First-principles data

1. SmNi₂P₂ (Fmmm): PBEsol+SOC magnetization M 0.00 μ_B/atom
2. Mn2Ge (P63/mmc), +3% shear strain between [0001] and [11-20]: HISS magnetization M 2.96 μ_B/atom
3. V₂Zn₅In (C222): WC magnetization M 0.62 μ_B/atom
4. Fr₂RhF₅ (P4/mmm): hybrid DFT (HSE06) magnetization M 0.00 μ_B/atom
5. MgV₂I₆ (C2/m): rVV10 magnetization M 0.67 μ_B/atom
6. Mn₂FePd (Pmm2), at 4 gigapascals: r2SCAN+rVV10 magnetization M 2.79 μ_B/atom
7. Cu₂MoBr₆ (R3̄), biaxially strained by -1.2% in the (0001) plane: DFT (LDA) magnetization M 0.22 μ_B/atom
8. Ca₅VO₆ (C2/m), uniaxial strain ε = +1% along [010]: r2SCAN+D3(BJ) (remark: not the ground state) magnetization M 0.25 μ_B/atom
9. TaNi2Cu (I4/mmm), on the lattice of HfNi2Cu: DFT (r2SCAN) magnetization M 0.00 μ_B/atom
10. CaFeO₃ (calcium ferrate(IV)) (Pm3̄m), keeping the BaFeO₃ lattice: r2SCAN+SOC magnetization M 0.80 μ_B/atom
11. LaNiO₂ (P4/mmm), under biaxial strain of -3% in the (100) plane, other dimensions fixed: LDA (VWN) magnetization M 0.00 μ_B/atom
12. Fe₂Co₃Ge (P3̄m1): MS-PBEl magnetization M 1.79 μ_B/atom